First-principles data

Crystal	Case	Theory	Remark	Result
α-cristobalite SiO2(101) with 4.9 single Si-OH groups per nm²	reaction O-Hf(NEtMe)3* → O-Hf(NEtMe)(NMeCHMe)* + HNEtMe (hydrogen transfer between ligands; following O-H* + Hf(NEtMe)4 → O-Hf(NEtMe)3* + HNEtMe; the grafted Hf is bonded to one O and one OH of the surface), cell cross-section 1.63 nm² parallel to the surface	HSE06-D3(BJ)//r2SCAN+rVV10	not checked against measurements; other bonds change too	reverse activation energy from the adsorbed products 0.82 eV; overall kinetic barrier for reaction and desorption (largest cumulative climb between any state and a later one) 1.84 eV
Si0.5Ge0.5(100)-2×1 with one Cl saturating the dangling bond of each dimer atom	etch step (*Ge)SiCl3 + *Ge-Cl → *Ge-*Ge + SiCl4(g), where the two that stay were already bonded before the step (SiCl4 leaving, with a neighbour's Cl; once the site has reacted with 2 HCl), four-coordinate Si site, Si-Cl = 2.03/2.03/2.04 Å and Si-Ge = 2.43 Å in the initial state, 2.43 Å bond dissociates, 1.22 nm² periodic cell	RPBE//r2SCAN+rVV10	r2SCAN+rVV10 missed its lab check on barriers; includes the strain of a crowded layer; may include the relief of strain in an etched pit; one random arrangement of the alloy	reverse activation energy relative to the adsorbed products 1.38 eV
bare (10-10)-oriented GaN substrate	etch step PF3(g) → F (on 1 Ga) + PF2 (on 1 Ga and 1 N) (PF3 breaking its P-F bond), computational cell spanning 0.99 nm² in the surface plane	RPBE//r2SCAN+rVV10	not checked against measurements; the path starts from an adduct; the saddle covers only a later part of the step; the saddle covers only part of the step	backward activation energy E_a,b 1.44 eV
bare β-Si3N4(0001)	reaction Si2Cl6 → SiCl3* + SiCl3* (dissociative adsorption; SiCl3 = trichlorosilyl), calculated in a cell of 1.50 square nanometers	r2SCAN+rVV10	this method missed its lab check on barriers; other bonds change too	barrier ΔE‡ to the back reaction 3.43 eV